First-principles data

HSE06 predicts that monoclinic ordered CaHf0.5Zr0.5Sb2 (space group #10) has an elastic Debye temperature of 254.8 K.
r²SCAN predicts that orthorhombic BiAuNaRb (space group #40) (remark: doubtful) has a static dielectric constant of 16.9.